DFT results

Within r²SCAN+rVV10 shifted to the HSE06 gap, C$_{3}$H$_{7}$N$_{9}$O in P2$_{1}$/c is found to have a refractive index at 589 nm for light polarized at 28° to a of 1.51, a refractive index at 589 nm for light polarized along b of 1.85 and a n at 589 nm along the indicatrix axis 27° from the crystallographic c axis of 2.02.